Simulation summary

G0W0@ωB97X-D3(BJ)//ωB97X-D3(BJ) run on gaseous AsH2(NHtBu), name: (tert-butylamino)arsine (remark: not checked against measurements) finished: binding energy of occupied level 14, counted from the highest, with levels of like energy grouped = 22.4 eV, binding energy of occupied level 15, counted from the highest, with levels of like energy grouped = 24.4 eV, binding energy of occupied level 16, counted from the highest, with levels of like energy grouped = 27.5 eV
r²SCAN run on amorphous oxide with a metal composition of In:Ga:Zn = 1:2:1, O atom (bonded to 1 In and 2 Ga; 3.41 Å from the defect) at interstitial H (charge -1; as H on metal; nearest metals Ga at 1.6 Å, Zn at 2.1 Å, In at 2.8 Å, Zn at 3.0 Å and Zn at 3.2 Å) (remark: such values missed their lab check; a learned potential made the glass; usually not the lowest form at this charge) finished: ¹⁷O quadrupole coupling constant (C_Q) = 5.72 MHz, ηQ = 0.49
r2SCAN+rVV10 run on partially Cl-substituted Ge(111):H (one H per top Ge atom, 2.4 H nm⁻² exchanged for Cl), reaction H(surface) + 1/2 Cl2(g) → Cl(surface) + 1/2 H2(g), 1.25 nm^2 surface supercell (remark: this method missed its lab check on metals) finished: mean energy change of the reaction on going from zero to this coverage = -1.69 eV
r²SCAN run on N3 Ta4 (I4/mmm), interstitial niobium (Nbᵢ) diffusion, vacancy-ordered B1 superstructure finished: net atomic charge of Nb from Bader analysis, lowest-energy state = 1.08 e, local magnetic moment on Nb in the most stable configuration = 0 μB, relaxation volume in the lowest-energy state = 21.4 Å^3, shortest Nb-N distance in the lowest-energy state = 2.08 angstrom, shortest Nb-Ta distance in the lowest-energy state = 2.36 angstrom